* Ca3Pd3Sn (Cmcm): r2SCAN spectral width of the indefinite-permittivity range 0.00 eV, average interband ε₂ between 800 and 2500 nm 37